Simulation summary

Q: What does PBE+D3(BJ) give for a neutral Mo self-interstitial in Mo₄SSe₇ (No. 6) (relative to the pure elements, supercell of 24 atoms)?
A: The defect formation enthalpy ΔHf is 2.51 eV.

Q: What does MACE-MPA-0+D3(BJ) (machine-learned potential) give for Sn₄CaSrBa₂O₁₂ (No. 139)?
A: The E_form is -2.44 eV atom⁻¹.

Task: estimate the PBEsol+D3(BJ) result for neutral interstitial H in cubic AlF₃ (Al-rich case, periodic cell with 32 atoms) (remark: doubtful: it includes the strain energy of another functional's geometry).
Answer: defect formation enthalpy ΔHf 2.39 eV

Task: estimate the DFT (r2SCAN) result for a Ga dopant on a Si site in HfSiC₂ (No. 160) (substituted fraction x = 1/7).
Answer: unit-cell edge length a 3.325 Å, cell length c 16.62 Å, mean distance between the dopant and its 4 nearest neighbours 2.146 Å and relative variation of the volume per atom 1.211 %

Task: estimate the PW91 result for HfCo₂Si₂ (100) (No. 139) (film 5.5 angstroms in thickness).
Answer: electronic density of states near the Fermi level (within about 0.2 eV) 1.018 states/eV per atom

Q: What does TPSS give for N substituting for O (next to 2 Ru) in Sr2TiRuO6 (P4/mmm) (1 in 24) (remark: doubtful: the average over energy may be far from the value at the Fermi level itself, and can even change the other way)?
A: The electronic density of states near the Fermi level (within about 0.4 eV) is 0.294 states/eV per atom.

Experimentally, ScAlO3 (orthorhombic perovskite, Pnma) has a bulk modulus of 218 GPa (298 K).
Q: What does rigid-ion Morse (force field) give for ScAlO3 (R3c)?
A: The bulk elastic modulus is 211 GPa.

Task: estimate the DFT-PBE result for a neutral vacancy on the Zr sublattice in ZrHfC₂ (No. 123) (periodic cell with 32 atoms).
Answer: electronic density of states near the Fermi level (within about 0.4 eV) 0.245 states/eV per atom